DFT results

HSE06 on r2SCAN geometries predicts that an O atom (bonded to 2 In and 1 Ga; 3.28 Å from the defect) at an O vacancy (charge +2; the missing O was bonded to 2 In, 1 Ga and 1 Zn; nearest metals Zn at 2.1 Å, In at 2.5 Å, In at 2.5 Å, Ga at 2.7 Å and In at 3.5 Å) in amorphous In-Ga-Zn-O (In:Ga:Zn = 3:1:1) (remark: such values missed their lab check; a learned potential made the glass; includes a lasting rearrangement of the glass) has a quadrupole coupling C_Q of ¹⁷O of 3.10 MHz.